Computed values

[SevenNet-l3i5 (machine-learned potential)] ordered Ta0.75Nb0.25S2, two-dimensional crystal (remark: doubtful: the cell and its end members may not have kept one structure): mixing energy relative to isostructural TaS2 and NbS2 sheets = -2.048 meV/atom
[r2SCAN] ordered Ta0.5Nb0.5S2, two-dimensional crystal (remark: doubtful: the cell and its end members may not have kept one structure): mixing energy relative to isostructural TaS2 and NbS2 sheets = -4.588 meV/atom